DFT results

free-standing (001) slab of polar orthorhombic (Pca21) HfO$_2$ with 12 cation layers, polar axis c, 1×2 cell, with 1 × (O²⁻ added on the positive face and O²⁻ taken off on the negative face) per 52 Å² cell by r2SCAN+rVV10 (remark: not checked against measurements) → cation interlayer distance d_1,2, counted from the positive polar face 2.551 angstrom, cation interlayer distance d_2,3, counted from the positive polar face 2.485 angstrom, cation interlayer distance d_3,4, counted from the positive polar face 2.493 angstrom, cation interlayer distance d_4,5, counted from the positive polar face 2.516 angstrom, cation interlayer distance d_5,6, counted from the positive polar face 2.516 angstrom, cation interlayer distance d_6,7, counted from the positive polar face 2.518 angstrom